First-principles data

When LaLuO3 (Pnma) is calculated with Boltzmann equation in r2SCAN, the fractional contribution of intermode tunnelling to κph at T = 300 K from the phonon Boltzmann equation in r2SCAN is 16.40 %, the anisotropy factor κ_lat(max)/κ_lat(min) at T = 300 K from the BTE with the r2SCAN meta-GGA is 1.04, the smallest eigenvalue of the κL tensor at 300 K (r2SCAN-BTE) is 2.76 W/m-K, the mean fractional phonon linewidth at T = 300 K from r²SCAN Boltzmann transport calculations is 4.08 % and the Tr(κL)/3 (r2SCAN, T = 300 K) is 2.81 W/m-K.

We ran DFT (r2SCAN) on the zirconium sulfide ZrS (P4/nmm) and found that its cohesive energy is 5.98 eV atom⁻¹ and its Fermi-level density of states is 0.669 per eV per atom.